Formula, Space group, System, Theory, Remark, Result
TiV4W, "F-43m, cubic", "Nb-for-W substitution, 1 in 4", BLYP, doubtful: it includes the strain energy of another functional's geometry, energy of substitution 0.23 eV
MAX-phase niobium gallium carbide, -, "Si-for-C substitution, 1 in 8", r2SCAN+D3(BJ), -, mean density of states in a window of roughly ±0.4 eV centred on EF 0.425 states/eV per atom
iron trigallide (FeGa3), "P42/mnm, tetragonal", -, HSE06, -, calculated VBM–CBM gap 0.90 eV
VWMoRu (110) surface, "F-43m, cubic", 4.3 Å film, PBEsol, -, mean density of states in a window of roughly ±0.2 eV centred on EF 0.981 states/eV per atom